Within GGA-PBEsol, an antimony-for-germanium substitution ($\mathrm{Sb_{Ge}}$) (4-fold site) in Au$_{2}$Ge$_{2}$MgTi (space group R3m, no. 160) (12.5% Sb doping) is found to have a length of lattice vector a of 4.300 Å, a c-axis length of 21.52 Å, a ⟨d⟩ from the doped site to its 4 NNs of 2.714 Å and a relative change in volume per atom of 1.865 %.

Within GGA-PBE, a germanium-for-arsenic substitution ($\mathrm{Ge_{As}}$) in AsMgNa (space group P4/nmm, no. 129) (site fraction 1/8) is found to have a length of lattice vector a of 4.396 Å, a c-axis length of 7.297 Å, a ⟨d⟩ from the doped site to its 9 NNs of 3.000 Å and a relative change in volume per atom of 0.439 %.